Calculated properties

Cs8TeSe3 [Pm-3m] was studied in r2SCAN, where its net magnetic moment μ equals 0.00 μB/atom.
Within r2SCAN, NiB3 [P-1, #2] is found to have an E_f of -0.03 eV/atom.
XeBr2 (xenon dibromide) [Imma, #74] was studied in r²SCAN+rVV10, where its net magnetic moment μ equals 0.00 μB/atom.
Within PBEsol, the (10-11) surface of NbN (niobium nitride) [P-62m, #189] is found to have a surface energy of 2.54 J/m².
Ge3WN6 [Cm, #8] was studied in r2SCAN, where its volume per atom equals 10.8 Å³/atom.
The (121) surface of MgAlVO4 [Imma] was studied in r2SCAN, where its surface energy equals 1.70 J/m².
Within r2SCAN, ReMnGe2 [C2/m, #12] is found to have a net magnetic moment μ of 0.00 μB/atom.
Within HSE06, Cu5FeO4 [I-4m2, #119] is found to have an E_f of -0.69 eV/atom.